{"formula": "bixbyite In2O3", "sg": "Ia-3", "case": "Mo on In's site next to Zn on In's site, charge +2, on the In site with 6 O at 2.13 to 2.23 Å", "xc": "DFT-r2SCAN", "remark": "such values missed their lab check", "O 1s initial-state CLS (binding-energy scale, perfect-crystal reference) of one atom at a distance of 3.0 Å from the defect centre [eV]": 1.54, "initial-state O 1s core-level binding-energy shift relative to the perfect crystal (single atom 3.4 Å from the defect center, lower value of the 2 inequivalent sites at that distance) [eV]": 0.33, "initial-state O 1s core-level binding energy shift relative to the pristine crystal for an atom 3.4 Å from the defect center (higher value of 2 inequivalent site types at that distance) [eV]": 1.27, "O 1s initial-state CLS (binding-energy scale, perfect-crystal reference) of one atom at a distance of 3.9 Å from the defect centre [eV]": 0.93}
{"formula": "ordered Hf₀.₅Zr₀.₅O₂", "sg": "Pc", "case": "La_Zr–F_O center, 0 charge state, polar o-phase, Hf and Zr ordered on alternate (001) planes, O site with O–Zr = 2.04–2.16 Å (×2) and O–Hf = 2.13 Å (×1)", "xc": "DFT-r2SCAN", "remark": "such values missed their lab check", "O 1s initial-state CLS (binding-energy scale, perfect-crystal reference) of one atom at a distance of 2.4 Å from the defect centre [eV]": -0.21, "initial-state O 1s core-level binding-energy shift relative to the perfect crystal (single atom 2.6 Å from the defect center, lower value of the 2 inequivalent sites at that distance) [eV]": -0.13, "initial-state O 1s core-level binding energy shift relative to the pristine crystal for an atom 2.6 Å from the defect center (higher value of 2 inequivalent site types at that distance) [eV]": 0.17, "O 1s initial-state CLS (binding-energy scale, perfect-crystal reference) of one atom at a distance of 2.7 Å from the defect centre [eV]": -0.24, "initial-state O 1s core-level binding-energy shift relative to the perfect crystal (single atom 3.0 Å from the defect center, lower value of the 2 inequivalent sites at that distance) [eV]": -0.21, "initial-state O 1s core-level binding energy shift relative to the pristine crystal, averaged over 2 atoms at 3.0 Å from the defect center (higher value of 2 inequivalent site types at that distance) [eV]": 0.06}
{"formula": "baddeleyite (O₂Zr)", "case": "Sc_Zr–Mg_Zr center, net charge -1 e", "xc": "DFT-r2SCAN", "remark": "such values missed their lab check", "O 1s initial-state CLS (binding-energy scale, perfect-crystal reference) of one atom at a distance of 1.2 Å from the defect centre [eV]": -0.65, "O 1s initial-state CLS (binding-energy scale, perfect-crystal reference) of one atom at a distance of 1.8 Å from the defect centre [eV]": 1.71, "O 1s initial-state CLS (binding-energy scale, perfect-crystal reference) of one atom at a distance of 2.4 Å from the defect centre [eV]": -0.39, "O 1s initial-state CLS (binding-energy scale, perfect-crystal reference) of one atom at a distance of 2.7 Å from the defect centre [eV]": -0.58, "O 1s initial-state CLS (binding-energy scale, perfect-crystal reference) of one atom at a distance of 2.9 Å from the defect centre [eV]": -0.30, "O 1s initial-state CLS (binding-energy scale, perfect-crystal reference) of one atom at a distance of 3.0 Å from the defect centre [eV]": -0.52}
{"formula": "corundum (Al₂O₃)", "case": "Mg_Al–C_O center, net charge +1 e", "xc": "DFT-r2SCAN", "remark": "such values missed their lab check", "O 1s initial-state CLS (binding-energy scale, perfect-crystal reference) of one atom at a distance of 1.8 Å from the defect centre [eV]": 1.98, "initial-state O 1s core-level binding-energy shift relative to the perfect crystal (single atom 2.3 Å from the defect center, lower value of the 2 inequivalent sites at that distance) [eV]": -0.15, "initial-state O 1s core-level binding energy shift relative to the pristine crystal for an atom 2.3 Å from the defect center (higher value of 2 inequivalent site types at that distance) [eV]": 2.27, "O 1s initial-state CLS (binding-energy scale, perfect-crystal reference) of one atom at a distance of 2.5 Å from the defect centre [eV]": -0.21, "initial-state O 1s core-level binding-energy shift relative to the perfect crystal (single atom 2.8 Å from the defect center, lower value of the 2 inequivalent sites at that distance) [eV]": -0.27, "initial-state O 1s core-level binding energy shift relative to the pristine crystal for an atom 2.8 Å from the defect center (higher value of 2 inequivalent site types at that distance) [eV]": 0.75}